First-principles data

CuCdGaS3 [Cm], Zn on Ga's site
functional: the study of a defect (r2SCAN, against HSE06's band edges)
defect formation energy E_f (EF at midgap, most favorable chemical potentials): -0.02 eV
ΔHf of the defect at EF = E_VBM + Eg/2 on its energetically preferred site, in its most favorable growth limit: -0.02 eV

post-perovskite GeMgO3 [Cmcm], sodium-on-magnesium substitution
functional: the study of a defect (r2SCAN, against HSE06's band edges, with one trapped carrier's self-interaction removed)
defect formation energy E_f (EF at midgap, most favorable chemical potentials): 0.34 eV
ΔHf of the defect at EF = E_VBM + Eg/2 on its energetically preferred site, in its most favorable growth limit: 0.34 eV

S3Sb4Se3 [Pmc21], sulfur interstitial
functional: the study of a defect (r2SCAN+rVV10, against HSE06's band edges)
defect formation energy E_f (EF at midgap, most favorable chemical potentials): 0.94 eV
midgap interstitial formation energy E_form relative to the elemental phase: 0.88 eV

calcium-ferrite-type CaGa2O4 [Pnma], Cu on Ga's site
functional: the study of a defect (r2SCAN, against HSE06's band edges)
defect formation energy E_f (EF at midgap, most favorable chemical potentials): 0.63 eV

orthorhombic CaO3Zr [Pnma], silver interstitial
functional: the study of a defect (r2SCAN, against HSE06's band edges)
defect formation energy E_f (EF at midgap, most favorable chemical potentials): 4.25 eV
midgap interstitial formation energy E_form relative to the elemental phase: 4.25 eV

O6WY2 [P2/c], lithium-on-yttrium substitution
functional: the study of a defect (r2SCAN, against HSE06's band edges)
defect formation energy E_f (EF at midgap, most favorable chemical potentials): 1.68 eV

HgMgP4Si2 [I-4], copper interstitial
functional: the study of a defect (r2SCAN, against HSE06's band edges)
defect formation energy E_f (EF at midgap, most favorable chemical potentials): 1.63 eV
midgap interstitial formation energy E_form relative to the elemental phase: 0.93 eV

Al3N4Sc [Cm], copper interstitial
functional: the study of a defect (r2SCAN, against HSE06's band edges, with one trapped carrier's self-interaction removed)
defect formation energy E_f (EF at midgap, most favorable chemical potentials): 3.17 eV
copper interstitial defect formation energy relative to the pure element, with the Fermi level at midgap: 3.17 eV

PdSe2 [C2/c], zinc interstitial
functional: the study of a defect (r2SCAN, against HSE06's band edges)
defect formation energy E_f (EF at midgap, most favorable chemical potentials): 1.18 eV
midgap interstitial formation energy E_form relative to the elemental phase: -0.34 eV

1T-ZrS2 [P-3m1], As on S's site
functional: the study of a defect (r2SCAN+rVV10, against HSE06's band edges)
defect formation energy E_f (EF at midgap, most favorable chemical potentials): 1.64 eV

Bi2OSr4 [I4mm], lithium interstitial
functional: the study of a defect (r2SCAN+rVV10, against HSE06's band edges)
defect formation energy E_f (EF at midgap, most favorable chemical potentials): -0.11 eV
midgap interstitial formation energy E_form relative to the elemental phase: -0.11 eV

Lu2MgSe4 [Fd-3m], hydrogen interstitial
functional: the study of a defect (r2SCAN+rVV10, against HSE06's band edges)
defect formation energy E_f (EF at midgap, most favorable chemical potentials): 1.70 eV

keutschite (AgAsCu2S4), lithium interstitial
functional: the study of a defect (r2SCAN, against HSE06's band edges)
defect formation energy E_f (EF at midgap, most favorable chemical potentials): 1.16 eV
midgap interstitial formation energy E_form relative to the elemental phase: -1.21 eV

AlGa3N4 [Pm], vanadium-on-gallium substitution
functional: the study of a defect (r2SCAN, against HSE06's band edges)
defect formation energy E_f (EF at midgap, most favorable chemical potentials): 1.14 eV

orthorhombic Mo3O12Sc2, nickel interstitial
functional: the study of a defect (r2SCAN, against HSE06's band edges)
defect formation energy E_f (EF at midgap, most favorable chemical potentials): -0.04 eV
midgap interstitial formation energy E_form relative to the elemental phase: -0.04 eV

Bi2O5Zr [Pnma], zinc-on-bismuth substitution
functional: the study of a defect (r2SCAN, against HSE06's band edges)
defect formation energy E_f (EF at midgap, most favorable chemical potentials): 0.38 eV

BiGa2P [I-42d], magnesium-on-gallium substitution
functional: the study of a defect (r2SCAN, against HSE06's band edges)
defect formation energy E_f (EF at midgap, most favorable chemical potentials): 0.66 eV

Ag2C2O6Zn [R-3], nitrogen-on-oxygen substitution
functional: the study of a defect (r2SCAN, against HSE06's band edges)
defect formation energy E_f (EF at midgap, most favorable chemical potentials): 3.58 eV

Ga3InN4 [Cm], platinum-on-gallium substitution
functional: the study of a defect (r2SCAN, against HSE06's band edges)
defect formation energy E_f (EF at midgap, most favorable chemical potentials): 6.09 eV
ΔHf of the defect at EF = E_VBM + Eg/2 on its energetically preferred site, in its most favorable growth limit: 6.00 eV

Al2AsP [P-4m2], interstitial F
functional: the study of a defect (r2SCAN, against HSE06's band edges)
defect formation energy E_f (EF at midgap, most favorable chemical potentials): 1.89 eV
midgap interstitial formation energy E_form relative to the elemental phase: -2.85 eV

CuAu-type GaInP2, antimony-on-phosphorus substitution
functional: the study of a defect (r2SCAN, against HSE06's band edges)
defect formation energy E_f (EF at midgap, most favorable chemical potentials): 0.60 eV

Ca3SbBO3 [P63/mmc], interstitial Na
functional: the study of a defect (r2SCAN, against HSE06's band edges)
defect formation energy E_f (EF at midgap, most favorable chemical potentials): 1.35 eV
sodium interstitial defect formation energy relative to the pure element, with the Fermi level at midgap: 0.98 eV

O8Sr2Ti3 [C2/m], cadmium-on-titanium substitution
functional: the study of a defect (r2SCAN, against HSE06's band edges, with one trapped carrier's self-interaction removed)
defect formation energy E_f (EF at midgap, most favorable chemical potentials): 1.57 eV

AgGaMg2Te4 [I-42m], sulfur interstitial
functional: the study of a defect (r2SCAN+rVV10, against HSE06's band edges)
defect formation energy E_f (EF at midgap, most favorable chemical potentials): 2.13 eV
midgap interstitial formation energy E_form relative to the elemental phase: 0.70 eV

SSeSi [P21/c], antimony-on-silicon substitution
functional: the study of a defect (r2SCAN+rVV10, against HSE06's band edges)
defect formation energy E_f (EF at midgap, most favorable chemical potentials): 1.29 eV

As2Ge2Se5 [P-3m1], oxygen interstitial
functional: the study of a defect (r2SCAN+rVV10, against HSE06's band edges)
defect formation energy E_f (EF at midgap, most favorable chemical potentials): 1.17 eV
midgap interstitial formation energy E_form relative to the elemental phase: -1.47 eV

Bi2Mg2Sr [P-3m1], hydrogen interstitial
functional: the study of a defect (r2SCAN, against HSE06's band edges)
defect formation energy E_f (EF at midgap, most favorable chemical potentials): 1.43 eV

As2CuGa3Te2 [P-4m2], zinc-on-gallium substitution
functional: the study of a defect (r2SCAN+rVV10, against HSE06's band edges)
defect formation energy E_f (EF at midgap, most favorable chemical potentials): -0.03 eV

HfO4Zr [P-4m2], sodium interstitial
functional: the study of a defect (r2SCAN, against HSE06's band edges, with one trapped carrier's self-interaction removed)
defect formation energy E_f (EF at midgap, most favorable chemical potentials): 1.40 eV
midgap interstitial formation energy E_form relative to the elemental phase: 1.27 eV

wurtzite AsIn, magnesium-on-indium substitution
functional: the study of a defect (r2SCAN, against HSE06's band edges)
defect formation energy E_f (EF at midgap, most favorable chemical potentials): 0.57 eV

Bi3O2Se3 [I4/mmm], interstitial N
functional: the study of a defect (r2SCAN+rVV10, against HSE06's band edges)
defect formation energy E_f (EF at midgap, most favorable chemical potentials): 3.68 eV
midgap interstitial formation energy E_form relative to the elemental phase: 2.65 eV

zinc-blende CdS [F-43m], cobalt interstitial
functional: the study of a defect (r2SCAN, against HSE06's band edges)
defect formation energy E_f (EF at midgap, most favorable chemical potentials): 1.02 eV
midgap interstitial formation energy E_form relative to the elemental phase: 1.02 eV